cubic W2MoTa [F-43m], in the unit cell of TaNbW2; DFT (LDA); near-Fermi-level density of states (DOS, window half-width ≈ 0.2 eV): 0.440 states/eV per atom; ⟨vF⟩: 7.420 10⁵ m/s